crystal  space group  system  method  result
Cs3KRu2O8  P-3m1  -  r2SCAN meta-GGA  effective mass of electrons in the (001) plane 14 m_e
ordered Mg2Sn0.5Ge0.5  P4/mmm, No. 123  -  r²SCAN shifted to the HSE06 gap  refractive index extrapolated to infinite wavelength 3.85; ε_inf 14.8; n(589 nm) 5.15; optical anisotropy Δn in the long-wavelength limit 0.089; birefringence at 589 nm 0.088; direct-transition absorption onset at α = 1 × 10⁴ cm⁻¹ 1.59 eV
Cr2Fe3Si3O12  Cc, No. 9  -  r²SCAN+U  incompressibility 169 GPa
TaAlBiO6  P312, No. 149  -  r2SCAN meta-GGA  N_6s(E_F) of Bi in states/(eV·Bi atom) 0.62; N_6p(E_F) of Bi in states/(eV·Bi atom) 0.019; N_3p(E_F) of Al in states/(eV·Al atom) 0.034; N_5d(E_F) of Ta in states/(eV·Ta atom) 0.12; N_2p(E_F) of O in states/(eV·O atom) 0.32
Al4Ag2Y3  C2/m, No. 12  -  r2SCAN meta-GGA  bare intraband plasma frequency ħω_p 3.38 eV; lowest principal unscreened plasma frequency 2.89 eV; lowest plasmon frequency 12.96 eV; Q_LSP (−ε′/ε″) at 633 nm 0.26; percentage of solar radiation absorbed by an opaque slab 44 %; luminous transmittance of a 10 nm thick film 36 %
La2RhAuGa  P21/m  -  r2SCAN meta-GGA  perceptual lightness L* 76; CIELAB red-green coordinate a* 0.00; CIELAB yellow-blue coordinate b* 2; CIELAB chroma C* 2
SbSBr  Pnma  121Sb Mössbauer spectrum  r²SCAN+rVV10  δ_IS (Sb, rel. to InSb) -6.85 mm/s; Sb quadrupole interaction eQV_zz 9.76 mm/s; Sb-site V_zz -22.3 ×10²¹ V/m²; asymmetry parameter of the electric field gradient at Sb 0.16
Ti5Rh4Au  Pmmm  -  r2SCAN meta-GGA  N_3d(E_F) of Ti in states/(eV·Ti atom) 1.10; N_4d(E_F) of Rh in states/(eV·Rh atom) 0.37; N_5d(E_F) of Au in states/(eV·Au atom) 0.11
Sc6SiBi2  P-62m, No. 189  -  r2SCAN meta-GGA  Sc 3d electron count per atom (filled states) 1.9; DOS-weighted average of E − E_F over occupied Sc 3d states -1.46 eV; Si 3p electron count per atom (filled states) 3.4; DOS-weighted average of E − E_F over occupied Si 3p states -2.61 eV; Bi 6s electron count per atom (filled states) 1.6; DOS-weighted average of E − E_F over occupied Bi 6s states -11.58 eV
Cs2H6TeO6Cl2  P21/c, No. 14  -  r2SCAN meta-GGA  E above hull 0.0 meV per atom; cohesive energy per atom 3.52 eV/atom; theoretical density 3.55 g/cm^3; ΔH_f (incl. SOC) -1.321 eV/atom
SnPdRh2Sc4  R-3m, No. 166  -  r2SCAN meta-GGA  ρλ along the worst axis 20.3 ×10⁻¹⁶ Ω m²
FeVNb2  P4/mmm, No. 123  -  r2SCAN meta-GGA  density of states at the Fermi level 0.88 per eV per atom
PuNiBiO6  P-31c, No. 163  -  r²SCAN+U  magnitude of the spin contribution to the nickel magnetic moment in the presence of SOC 1.67 μB; magnitude of the spin contribution to the plutonium magnetic moment in the presence of SOC 1.19 μB
W2Co  I4/mcm  -  r2SCAN meta-GGA  magnitude of the spin contribution to the cobalt magnetic moment in the presence of SOC 0.40 μB
Sn4Mn3CaO12  Im-3, No. 204  -  r²SCAN+U  energy offset ΔE to the next same-spin valence band 0.00 eV
Sn2V5Ta  P-4m2, No. 115  -  r2SCAN meta-GGA  Sn 5p electron count per atom (filled states) 3.2; DOS-weighted average of E − E_F over occupied Sn 5p states -3.44 eV
ZnRh2Ca2  C2/c, No. 15  -  r2SCAN meta-GGA  average QTAIM atomic volume of Ca 14.2 Å^3; average QTAIM atomic volume of Rh 27.1 Å^3; average QTAIM atomic volume of Zn 19.1 Å^3
ordered Na0.5Li0.5MnF3  R3, No. 146  -  r²SCAN+U shifted to the HSE06 gap  refractive index extrapolated to infinite wavelength 1.45; ε_inf 2.11; n(589 nm) 1.46; optical anisotropy Δn in the long-wavelength limit 0.004; birefringence at 589 nm 0.004; Abbe number 73
CuPt2Pd5  I4/mmm, No. 139  -  r2SCAN meta-GGA  ħω_p 5.68 eV; rms electron group velocity at E_F 3.51 ×10⁵ m/s; product of resistivity and mean free path 6.94 ×10⁻¹⁶ Ω m²; smallest principal plasma frequency 4.94 eV; max. plasma freq. 6.01 eV; electrical resistivity times electron mean free path (ρ·λ) for transport along the best axis 6.03 ×10⁻¹⁶ Ω m²
SrPtIn2  Cmcm  -  r2SCAN meta-GGA  C_abs/V of a small sphere in water (400–700 nm) 18 μm²/μm³; C_abs/V of a small sphere in water (700–1350 nm) 6.2 μm²/μm³
Na2V(SO4)F3  P-1  -  r²SCAN+U  magnetic moment per atom 0.00 μB per atom
MnYGeO5  P-1, No. 2  -  r²SCAN+U  Y-site V_zz -9.31 ×10²¹ V/m²; asymmetry parameter of the electric field gradient at Y 0.45; Ge-site V_zz -5.21 ×10²¹ V/m²; asymmetry parameter of the electric field gradient at Ge 0.65; magnitude of the Ge quadrupole coupling constant 24.7 MHz; highest zero-field quadrupole resonance frequency of the Ge nuclei 3.97 MHz
MoBiYO6  P-31c, No. 163  -  r²SCAN with spin–orbit coupling  valence-band spin splitting 0.00 meV; valence-band spin-splitting constant 0.00 eV Å; CB spin splitting 0.00 meV; CB spin-splitting coefficient α 0.00 eV Å
Pt7Ag5  Pmm2  -  r2SCAN meta-GGA  shear modulus 57.1 GPa; elastic modulus (E) 155 GPa; Poisson's ratio 0.36; theoretical density 16.5 g/cm^3; B 185 GPa; universal anisotropy index A^U 0.72